Calculated properties

ωB97M-V without VV10//ωB97X-D3(BJ) run on gaseous Mo(CO)4(NH3), name: amminetetracarbonylmolybdenum (remark: not checked against measurements) finished: mean electronic polarisability at zero frequency = 17.9 Å3
LAK on r2SCAN geometries run on amorphous InGaZnO4 of low density (4.75 g/cm³), O atom (bonded to 1 In and 2 Ga at 1.84 to 2.14 Å), defect-free, quenched sample 3 (remark: such values missed their lab check; a learned potential made the glass) finished: NQCC C_Q for ¹⁷O = 3.98 MHz
RPBE on rescaled r2SCAN geometries run on N1 Ti1 in #225, substrate-free layer, 2.96 nm thick, parallel to the (100) plane, 14-atomic-layer-thick film finished: DOS at EF = 0.436 states/(eV atom)
RPBE//r2SCAN+rVV10 run on GaN(0001) with three OH and one H2O per four top-layer Ga atoms, one on each, etch step *Ga + *OH + HF(g) → *Ga-F + H2O(g) (HF turning OH into H2O), A = 1.05 nm² per surface cell (remark: not checked against measurements; the polar slab has an unscreened field; the surface is metastable, as it has a lower form) finished: adsorption energy before reaction (negative if bound) = -0.41 eV, ΔE (separated reactants → separated products) = -0.40 eV, lowest reaction energy found among the sites, separated reactants to separated products = -0.47 eV, energy of the adsorbed products relative to the separated reactants, before desorption = 0.03 eV, energy of the desorbed gaseous product relative to its adsorbed state = -0.43 eV
harmonic transition-state theory on rev-vdW-DF2 run on Ti(C2H5)F3* + H* -> TiF3* + C2H6* step on the Al-terminated Al3Ti(110) slab (remark: this method missed its lab check on barriers) finished: log10 of the forward rate constant in s⁻¹ at 200 °C, per site at unit coverages = 5.4, log10 of the forward rate constant in s⁻¹ at 300 °C, per site at unit coverages = 6.9, log10 of the forward rate constant in s⁻¹ at 400 °C, per site at unit coverages = 7.9, log10(k_rev/s⁻¹) at 300 °C, per site at unit coverages = 5.7
RPBE on r2SCAN geometries run on initially bare monoclinic HfO2(-111), then modified (O replaced by 2 F: 5.3 per nm²), recoil ejection of HfF from the surface, kick along the outward normal to the group HfF as a whole, which has 3 Hf-O and 4 Hf-F bonds to the surface and whose Hf lies 1.86 Å below the highest atom, 1.31 nm² cell at 0 K (remark: not checked against measurements) finished: energy to remove a neutral HfF fragment to infinity without any relaxation = 18.04 eV
LDA run on polar orthorhombic (Pca21) ZrO2 with Ca on 3.12% of the cation sites and compensating vacancies on 1.56% of the O sites, (111) film at -2% biaxial strain, one quasi-random Zr31CaO63 cell, single domain, axis 1 the long one and 3 along the polarization as counted from fluorite (remark: not checked against measurements) finished: elastic tensor component C11 = 418 GPa, elastic tensor component C22 = 389 GPa, elastic tensor component C33 = 363 GPa, elastic tensor component C23 = 134 GPa, elastic tensor component C13 = 150 GPa, elastic tensor component C12 = 187 GPa
optB88-vdW//rev-vdW-DF2 run on SiH3Cl* → SiH2Cl* + H* step on the Ni-terminated δ-Ni2Si(100) slab (axes b < a < c) (remark: not checked against measurements) finished: ΔEr (each adsorbed species calculated separately) = -0.24 eV
harmonic transition-state theory on optB88-vdW//rev-vdW-DF2 run on the reaction CH3NC* + O* → CH2NC* + OH* on Cu(111) (remark: the same calculation in rev-vdW-DF2 missed its lab check on barriers) finished: log10 of the forward rate constant in s⁻¹ at 200 °C, per site at unit coverages = 6.9, log10 of the forward rate constant in s⁻¹ at 300 °C, per site at unit coverages = 7.8, log10 of the forward rate constant in s⁻¹ at 400 °C, per site at unit coverages = 8.4, log10(k_rev/s⁻¹) at 300 °C, per site at unit coverages = 10.0
ωB97X-D3(BJ) run on transition state for the insertion reaction MoOCl3 + SiH2 → MoO(SiH2Cl)Cl2 in the gas phase, doublet path, step 2 of 2 finished: r(Mo–Cl) of the scissile bond = 2.82 angstrom, Mayer bond order of the reaction's scissile Mo–Cl bond = 0.31, d(Mo–Si) for the bond formed by the reaction = 2.46 angstrom, Mayer bond order (MBO) of the Mo–Si bond created during the reaction = 0.95, d(Si–Cl) for the bond formed by the reaction = 2.11 angstrom, Mayer bond order (MBO) of the Si–Cl bond created during the reaction = 0.96
RPBE run on Ru self-diffusion along the coincidence interface of Ru(0001) with Si-terminated 3C-SiC(111), 4:3 heterointerface supercell, azimuthal angle 30°, misfit strain of 1.4% and 1.4% accommodated in SiC (remark: the same calculation in r2SCAN missed its lab check; an idealized interface) finished: Ru vacancy formation energy = 1.86 eV, Ru self-interstitial formation energy = 2.93 eV
ωB97X-D3(BJ) run on gaseous COBr2⁻, doublet, anion of: carbonyl bromide finished: zero-point vibrational energy = 0.189 eV